Compound & Space group & Case & Functional & Result \\
\hline
HfTaGaC & P-3m1 & +1% biaxial strain in the (11-20) plane & PET-MAD-S 1.6 (machine-learned potential) & energy relative to the unstrained cell 2.927 meV/atom; mean in-plane stress, positive in tension 3.160 GPa \\
beta-GaSe & - & uniaxially strained by -0.75% along [1-100] & rVV10 & energy relative to the unstrained cell 0.357 meV/atom; uniaxial stress, positive in tension -0.593 GPa \\
MgZnO2 & P-6m2 & +2.4% uniaxial strain along [1-100], other dimensions held & r²SCAN & energy relative to the unstrained cell 3.770 meV/atom; uniaxial stress, positive in tension 4.706 GPa \\
cubic S2Ti & - & +2.25% shear deformation between [110] and [001] & r²SCAN & energy relative to the unstrained cell 1.254 meV/atom; shear stress 0.941 GPa \\
BiGd2O2 & I4/mmm & +1% [001] uniaxial strain, lateral dimensions fixed & MACE-MPA-0 (machine-learned potential) & energy relative to the unstrained cell 0.516 meV/atom; uniaxial stress, positive in tension 0.755 GPa \\
InGaTe2 & P3m1 & -1.2% biaxial strain in the (0001) plane & rVV10 & energy relative to the unstrained cell 2.026 meV/atom; mean in-plane stress, positive in tension -0.796 GPa \\
AlO6Sb2Sc & R3m & +0.75% shear deformation between [1-100] and [0001] & GGA-PBEsol & energy relative to the unstrained cell 0.054 meV/atom; shear stress 0.180 GPa \\
stannite Cu2HgSiTe4 & - & (110)-plane biaxial strain: +3%, cell clamped out of plane & r²SCAN & energy relative to the unstrained cell 18.24 meV/atom; mean in-plane stress, positive in tension 3.239 GPa \\
hcp Ir & - & +3.6% (11-20) biaxial strain & PET-OMat-S (machine-learned potential) & energy relative to the unstrained cell 65.59 meV/atom; mean in-plane stress, positive in tension 19.33 GPa \\
ordered Mg0.125Zn0.875O & P3m1 & (0001)-plane biaxial strain: +3%, cell clamped out of plane & rigid-ion Morse (force field) & energy relative to the unstrained cell 20.62 meV/atom; mean in-plane stress, positive in tension 8.742 GPa \\
β-cristobalite O2Si & I-42d & +4.5% (100) biaxial strain & OFR2 & energy relative to the unstrained cell 17.82 meV/atom; mean in-plane stress, positive in tension 4.364 GPa \\
Ge2O6Zr & P-31m & +6.75% shear deformation between [11-20] and [0001] & rigid-ion Morse (force field) & energy relative to the unstrained cell 27.06 meV/atom; shear stress 12.43 GPa \\
CMgN2 & R-3m & (11-20)-plane biaxial strain: +1%, cell clamped out of plane & SevenNet-0 (machine-learned potential) & energy relative to the unstrained cell 2.110 meV/atom; mean in-plane stress, positive in tension 2.960 GPa \\
AsIn4PSb2 & I-4 & uniaxially strained by -1% along [001] & r2SCAN+D3(BJ)-ATM & energy relative to the unstrained cell 0.445 meV/atom; uniaxial stress, positive in tension -0.460 GPa \\
10H-SZn & - & -1.6% (0001) biaxial strain & GGA-PBEsol & energy relative to the unstrained cell 5.013 meV/atom; mean in-plane stress, positive in tension -2.657 GPa \\
GaInN4Sc2 & P2/m & +0.8% (001) biaxial strain & GGA-PBEsol & energy relative to the unstrained cell 1.812 meV/atom; mean in-plane stress, positive in tension 3.578 GPa \\
CuLuO2 & R-3m & +1% (10-10) biaxial strain & r²SCAN & energy relative to the unstrained cell 2.598 meV/atom; mean in-plane stress, positive in tension 2.843 GPa \\
cubic TeZn & - & +4.5% shear deformation between [001] and [110] & r²SCAN & energy relative to the unstrained cell 6.085 meV/atom; shear stress 1.516 GPa \\
AgCuSe4SiZn & I-4 & (100)-plane biaxial strain: +1%, cell clamped out of plane & GGA-PBEsol & energy relative to the unstrained cell 1.961 meV/atom; mean in-plane stress, positive in tension 1.391 GPa \\
BiS3Sc & R3c & uniaxially strained by +1.6% along [1-100] & GGA-PBEsol & energy relative to the unstrained cell 1.131 meV/atom; uniaxial stress, positive in tension 0.979 GPa \\
CdCu2S2SiTe2 & C2 & uniaxially strained by -2% along [001] & BEEF-vdW & energy relative to the unstrained cell 1.240 meV/atom; uniaxial stress, positive in tension -0.803 GPa \\
AlGaSSe2 & Cc & -4.5% (001) biaxial strain & OFR2 & energy relative to the unstrained cell 34.79 meV/atom; mean in-plane stress, positive in tension -5.531 GPa \\
AsGaIn2PSb & Cm & +3.38% shear deformation between [100] and [010] & GGA-PBEsol & energy relative to the unstrained cell 2.213 meV/atom; shear stress 0.772 GPa \\
In3GaSe2S2 & R3m & -1% biaxial strain in the (0001) plane & rVV10 & energy relative to the unstrained cell 1.478 meV/atom; mean in-plane stress, positive in tension -0.871 GPa \\
HgCdC4N4S4 & I-4 & +3% uniaxial strain along [100], other dimensions held & GGA-PBEsol & energy relative to the unstrained cell 1.080 meV/atom; uniaxial stress, positive in tension 0.530 GPa \\
CdSeTeZn & R3m & +1.6% (10-10) biaxial strain & SCAN+rVV10 & energy relative to the unstrained cell 3.825 meV/atom; mean in-plane stress, positive in tension 1.400 GPa \\
ordered Ge0.125Si0.875 & Cm & -2.4% (001) biaxial strain & r²SCAN & energy relative to the unstrained cell 15.17 meV/atom; mean in-plane stress, positive in tension -5.087 GPa \\
AlAuZr & F-43m & +2% (001) biaxial strain & EAM (force field) & energy relative to the unstrained cell 0.512 meV/atom; mean in-plane stress, positive in tension 0.287 GPa \\
3C-AlN & - & (001)-plane biaxial strain: +3%, cell clamped out of plane & r²SCAN & energy relative to the unstrained cell 25.25 meV/atom; mean in-plane stress, positive in tension 12.62 GPa \\
Si7C & Pmm2 & -0.8% uniaxial strain along [100] & vdW-DF2 & energy relative to the unstrained cell 0.660 meV/atom; uniaxial stress, positive in tension -1.402 GPa \\
In2AlN3 & P3m1 & -1.5% uniaxial strain along [0001] & r²SCAN & energy relative to the unstrained cell 2.869 meV/atom; uniaxial stress, positive in tension -4.235 GPa \\
CuZn2GaTe4 & I-42m & +0.8% biaxial strain in the (100) plane & r²SCAN & energy relative to the unstrained cell 0.799 meV/atom; mean in-plane stress, positive in tension 0.563 GPa \\